Task: estimate the optPBE-vdW result for cubic perovskite BaMoO3 (space group Pm-3m).
Answer: density of states within about 0.4 eV of the Fermi level 0.396 states/eV per atom

Q: What does HSE06 give for FeNb2O6 (space group C2/m, no. 12)?
A: The net magnetic moment is 0.44 μB per atom.

Task: estimate the PBEsol result for In_{Ge} (8-fold site) in Sr5Ge3 (space group I4/mcm, no. 140) (1 in 12) (remark: doubtful: it relaxed to a cell whose proportions differ from the given one's by over 8%).
Answer: density of states within about 0.4 eV of the Fermi level 0.620 states/eV per atom

Q: What does HSE06 give for AgAlSnSe4 (space group Imma, no. 74)?
A: The theoretical band gap is 0.68 eV.
In the lab, AgAlSnSe4 (tetragonal) shows a band gap of 1.85 eV.

Q: What does optB88-vdW give for Sc2N (space group P63mc, no. 186)?
A: The theoretical band gap is 0.00 eV.

Q: What does PBEsol give for ZrTiMo2C4 (space group C2/m, no. 12)?
A: The bulk modulus is 298 GPa.

Task: estimate the r²SCAN result for Ga_{Ge} in Cs3GeF7 (space group P4/mbm, no. 127) (1 in 4).
Answer: theoretical widest gap near the Fermi level 6.583 eV and theoretical gap between filled and empty levels 0.000 eV

Q: What does r²SCAN give for Zr_{Hf}^× in Hf2ZrFe4Ge4 (space group C2/m, no. 12) (33-atom cell) (remark: doubtful: the cells may differ in a second way, such as a distortion that only some of them made, so their differences needn't come from the stated change)?
A: The largest shift of a host atom is 0.198 Å.

Q: What does r2SCAN+SOC give for V_{Y}^× (12-fold site) in Y3Ru3Ga8 (space group C2/m, no. 12) (28-atom cell, from the pure elements) (remark: doubtful: it includes the strain energy of another functional's geometry)?
A: The formation energy is 4.25 eV.

Q: What does r²SCAN give for Mg2RhAl3 (space group P63/mmc, no. 194)?
A: The lattice constant a is 5.246 Å, the lattice constant c is 8.398 Å, the density is 3.858 g/cm³, the mean distance to the nearest neighbour is 2.718 Å and the shortest distance between two atoms is 2.580 Å.

Q: What does r²SCAN give for the Hf2CoSn (010) surface (space group P21/m, no. 11) (7.2 Å film)?
A: The density of states within about 0.2 eV of the Fermi level is 0.650 states/eV per atom.

Task: estimate the HSE06 result for the (010) surface of Mo2SiGe3 (space group Cm) (6.5 Å film).
Answer: work function 4.64 eV

Q: What does HSE06 give for Cl_{O} (next to 1 Ir and 1 W) in NbWIrO9 (space group P3, no. 143) (1 in 27) (remark: doubtful: the cell isn't fully relaxed)?
A: The substitution energy is -1.00 eV.

Task: estimate the SCAN0 result for Br_{Cl} (next to 3 K, 1 Rb and 2 Tl) in RbK2TlCl4 (space group P2/m, no. 10) (1 in 16).
Answer: theoretical widest gap near the Fermi level 5.996 eV and theoretical gap between filled and empty levels 5.996 eV

Q: What does mTASK give for the MgCdZnTe3 (010) surface (space group Imm2, no. 44) (6.7 Å film)?
A: The electron affinity is 2.47 eV.

Task: estimate the AM05 result for Cu substituting for Ni (11-fold site) in CaNi6As4 (space group P-6m2) (1 in 18) (remark: doubtful: it includes the strain energy of another functional's geometry).
Answer: substitution energy 0.67 eV

Task: estimate the HSE06 result for V_{Ta}^× (16-fold site) in Ta4Cr9 (space group R-3m, no. 166) (52-atom cell, Cr-rich) (remark: doubtful: it includes the strain energy of another functional's geometry).
Answer: formation energy 7.83 eV

Task: estimate the r²SCAN result for Ga substituting for C in Sc2C3N6 (space group R-3c) (1 in 12).
Answer: net spin moment of the cell 1 μB and largest spin moment on one atom 0.297 μB

Q: What does r²SCAN give for Fe5Pt4Pd (space group P4/mmm)?
A: The lattice constant a is 2.731 Å, the lattice constant c is 18.59 Å, the density is 13.96 g/cm³, the mean distance to the nearest neighbour is 2.679 Å and the shortest distance between two atoms is 2.674 Å.

Q: What does HSEsol+SOC give for SrAuSn (space group P-6m2)?
A: The density of states within about 0.4 eV of the Fermi level is 0.279 states/eV per atom.

Task: estimate the r²SCAN result for La substituting for Ba (12-fold site) in BaGe3 (space group I4/mmm) (1 in 8).
Answer: lattice constant a 7.799 Å, lattice constant c 12.72 Å, mean distance from the doped site to its 12 nearest neighbours 3.346 Å and change in volume per atom -1.095 %

Task: estimate the PBEsol result for Sc3Zr3MnSb2 (space group P-62m) (remark: doubtful: it relaxed to a cell whose proportions differ from the given one's by over 8%).
Answer: bulk modulus 89 GPa

Q: What does r²SCAN give for the (10-10) surface of Ru3CuAl2 (space group P-3m1) (3.6 Å film)?
A: The density of states within about 0.2 eV of the Fermi level is 1.182 states/eV per atom.

Task: estimate the r2SCAN+SOC result for Zr_{Ta} in TaWMoCo9 (space group R3m, no. 160) (1 in 4).
Answer: density of states within about 0.4 eV of the Fermi level 0.844 states/eV per atom